Computed values

Formula; Case; Theory; Remark; Result
amorphous indium-gallium oxide (1:1 In:Ga); O atom (bonded to 1 In and 2 Ga at 1.82 to 2.21 Å), defect-free, quenched sample 2; r²SCAN with semicore states; "such values missed their lab check; a learned potential made the glass"; ¹⁷O quadrupole coupling constant (C_Q) 4.45 MHz
otherwise H-covered Si(001)-2×1; reaction SiH3Cl(g) → SiH3* + Cl* (dissociative adsorption) at the two atoms of one dimer (bare Si and bare Si), 2.36 nm² cell; rev-vdW-DF2//r²SCAN+rVV10; not checked against measurements; "reactant adsorption energy (negative if bound) -0.44 eV; reaction energy with the separated reactants as the zero of energy, to the product -2.30 eV"
L11 silver antimony ditelluride; r2SCAN structure; DFT-r2SCAN; "without dispersion, so weakly bound layers or chains may lie too far apart; the lattice has imaginary phonons at 295 K in one or more functionals"; "Sharvin conductance per unit area through the (0001) plane 0.162 ×10¹⁵ S/m²; Sharvin conductance per unit area through the (10-10) plane 0.162 ×10¹⁵ S/m²; Sharvin conductance per unit area through the (11-20) plane 0.160 ×10¹⁵ S/m²; Sharvin conductance per unit area through the (10-11) plane 0.159 ×10¹⁵ S/m²"
amorphous HfO2 capacitor with TiN(001) electrodes and 5.2 excess O atoms per nm²; "Ti atom (bonded to 5 N at 1.96 to 2.13 Å and 1 O at 2.24 Å; bonded to the added O; 2.0 Å into the electrode from the electrode's outer plane) at O on N's site (4.3 Å into the electrode from the electrode's outer plane) in a stack"; PBEsol ΔSCF on r²SCAN geometries; "atoms' shifts narrowly missed their lab check; one small model of the interface; the stack has a lower, rebuilt form"; "EB(Ti 2p, with defect) − EB(Ti 2p, same atom without defect) 0.13 eV; Ti 2p chemical shift due to initial-state effects, relative to the same atom in the defect-free system 0.16 eV; final-state term of ΔEB(Ti 2p) relative to the same atom in the defect-free model -0.03 eV"
gas-phase dissociative ionization e⁻ + Hf(NMe2)2(OiPr) → Hf(NMe2)(OiPr) + NMe2⁺ + 2 e⁻; -; B2GP-PLYP-D3(BJ)//ωB97X-D3(BJ); "not checked against measurements; a ground state's spin is unsure; the ion is taken intact, though it has a lower isomer"; thermochemical threshold at 0 K 12.56 eV
asymmetric 21.8° grain boundary (1 -5 3)/(1 -17 5) (Σ21) in fcc Cu; -; DFT-PBEsol; not checked against measurements; γGB 0.82 J/m2
180-degree domain wall lying in the (110) plane of tetragonal BaTiO3; at -2.5% biaxial strain across the polar axis; DFT-r2SCAN; not checked against measurements; "DW energy 41.4 mJ/m²; domain-wall sideways-motion barrier per unit area (entire wall advancing one step) 137.8 mJ/m²; polarization change across the domain wall 111.7 μC cm⁻²"
clean TiN(100); "reaction Hf(NEtMe)4 → C12H31HfN4* + H* (by C-H scission, on the surface's metal atoms; Hf(NEtMe)4 = tetrakis(ethylmethylamido)hafnium), 1.16 nm² cell"; RPBE//r²SCAN+rVV10; "r2SCAN+rVV10 missed its lab check on barriers; crowded by its periodic images"; "Ea from the adsorbed state 1.38 eV; energy of the transition state with respect to the separated reactants 2.77 eV"